Simulation summary

Crystal & Theory & Remark & Adatom adsorption energy E$_{ads}$ (gas-phase atom as zero, negative if bound) [eV] \\
\hline
one adsorbed Al atom on a (111)-oriented Rh substrate compressed by 3% along both in-plane directions & DFT-PBEsol & the same calculation in r2SCAN+rVV10 missed its lab check on metal adatoms & -4.545 \\
W/Cu(100) (single W adatom, 0.25 ML C) & RPBE & the same calculation in r2SCAN+rVV10 missed its lab check on metal adatoms; a lower site may have been missed; the adatom is metastable, as it's lower once it enters or rearranges the surface; functionals disagree on its spin; the added element's arrangement is assumed & -4.605 \\